First-principles data

Crystal	Space group	System	Functional	min. optical phonon freq. at Γ (imag. as negative) [1/cm]
Nb2LiNaO6	Cmmm, orthorhombic	-	MACE-MPA-0 (machine-learned potential)	-233.6
wurtzite silicon carbide	-	-	r²SCAN	270.8
SnPtLa2O6	R-3, rhombohedral	-	SevenNet-0 (machine-learned potential)	-41.52
MnCl2	P-3m1	on the lattice of NiCl2	LDA	173.9